When a surface Cu atom (bonded to 9 Cu, and to In of the adsorbate; level with the adsorbate-free surface's top heavy atom; one of 3 alike) beside reacted (3-dimethylaminopropyl)dimethylindium (split into C6H15InN (on Cu) and CH3 (on Cu)) on clean Cu(111) surface (coverage 1.14 per nm²) is calculated with r²SCAN on r²SCAN+rVV10 geometries (remark: other products may be lower), the ground-state q<sub>Bader</sub>(Cu) is -0.07 e, the Cu Bader charge (core-hole state, incl. hole charge) is 0.43 e and the CLS_max − CLS_min for Cu 2p3/2 over like atoms (initial state) is 0.25 eV.